Compound  Symmetry  Functional  Remark  Computed energy gap [eV]  experiment
Ge3 Te4  R-3m, no. 166  optB86b-vdW  -  0.0  -
Cd1 Cs1 P1  P6_3/mmc, no. 194  HSE06 hybrid DFT  -  1.0  -
TiAl3-type Pd3Tl  -  r2SCAN meta-GGA  -  0.0  -
AgBC4N4 (silver tetracyanoborate)  P-43m, no. 215  HSE06 hybrid DFT  -  6.0  -
triclinic CaGe2O5  -  HSE06 hybrid DFT  -  4.6  -
Al1 Bi7 O44 Ti16  P1, no. 1  r²SCANh  -  3.5  -
PbTe8Se7O32  P1  r²SCANh  -  2.8  -
Ba5 Sb4  Cmce, no. 64  HSE06 hybrid DFT  -  0.7  -
Au1 S1 Zr3  Cmcm, no. 63  HSE06 hybrid DFT  -  0.0  -
Cd5 S4 Se1  I-4m2, no. 119  HSE06 hybrid DFT  -  1.9  -
Li2SiF6 (lithium hexafluorosilicate)  P321, no. 150  HSE06 hybrid DFT  -  11.1  -
SrTa2O6 (strontium metatantalate)  Pnma, no. 62  r²SCAN+rVV10  -  3.9  band gap 4.4 eV (orthorhombic)
Rb2TiO3  Cmce  HSE06 hybrid DFT  -  5.6  -
Pr4 Se1 Te3  R-3m, no. 166  r2SCAN meta-GGA  4f levels left out  0.0  -
Ag2S (silver sulfide)  Cmcm, no. 63  HSE06 hybrid DFT  -  1.7  Ag2S (P21/c): band gap 0.9 eV (300 K)
CsLuCdTe3  Cmcm  DD-RSH-CAM with spin-orbit coupling  -  2.3  -